Calculated properties

We ran r2SCAN with half a core hole on an O atom (neighbours Ga at 1.88 Å (which has 4 O), Ga at 1.93 Å (5 O), Zn at 2.17 Å (5 O), In at 2.29 Å (6 O)) in amorphous In-Ga-Zn oxide (In:Ga:Zn = 2:3:1) (defect-free, quenched sample 5, 1 eV broadening, energy scale calibrated to ZnO's measured peak) (remark: such values missed their lab check; a learned potential made the glass) and found that its O K-edge onset energy (σ = 0.25 Mb) is 532.27 eV, its normalized first moment of the O K-edge XAS spectrum over 528–548 eV is 539.29 eV, its oxygen K-edge absorption peak energy (1st of 3 peaks) is 535.8 eV, its absorption peak position E$_{peak}$ at the O K edge (peak 2 of 3) is 538.1 eV and its oxygen K-edge NEXAFS peak position (3rd peak out of 3) is 540.3 eV. When an O atom (of a hydroxyl; neighbours Ga at 1.87 Å (which has 4 O), In at 2.19 Å (5 O); H at 0.999 Å; 1.0 Å from the defect) at interstitial H (charge +1; as a hydroxyl; nearest metals Ga at 2.4 Å, In at 2.6 Å, Ga at 2.7 Å, Ga at 2.9 Å and Ga at 3.0 Å) in amorphous In-Ga-O with In:Ga = 1:5 (1 eV broadening, energy scale calibrated to ZnO's measured peak) is calculated with LAK with a full core hole on r2SCAN geometries (remark: such values missed their lab check; a learned potential made the glass), the O K-edge onset energy (σ = 0.25 Mb) is 533.64 eV, the normalized first moment of the O K-edge XAS spectrum over 528–548 eV is 539.56 eV and the O K-edge NEXAFS peak energy (sole peak) is 539.1 eV.